First-principles data

PBE0@PBE gives a 2D slab of Al₂TeSe (remark: doubtful) an ionization potential (IP) of 6.11 eV. GFN1-xTB (tight binding) predicts that SiGe₂C in P4̄m2 (uniaxially strained by +1.5% along [100], zero transverse strain) has a lowest zone-center optical phonon frequency (negative if imaginary) of 86.46 1/cm. MACE-MPA-0 (machine-learned potential) gives GaAlB₂N₄ in P3m1 (remark: doubtful: it includes the strain energy of another functional's geometry) a heat of formation of -0.37 eV per atom. LDA predicts that L12 Fe₃Ni (same cell size and shape as Fe₃Pt) (remark: doubtful) has a DOS near EF (about ±0.2 eV) of 1.642 states/eV per atom and a spin polarization P close to the Fermi level of 23.44 %. PBE predicts that TiTaSi₂ in P6̄m2 has a heat of formation of -0.37 eV per atom. LDA predicts that Ga3SbAs2 in P3m1 has a mean atomic volume of 24.0 Å^3/atom. HSE06 gives Sr₂TiSnO₆ in I4/m (+1% [001] uniaxial strain) a calculated minimum direct band gap of 4.361 eV. PBE gives Sr₃Mn₂P₄ in C2/c a mean atomic volume of 23.6 Å^3/atom.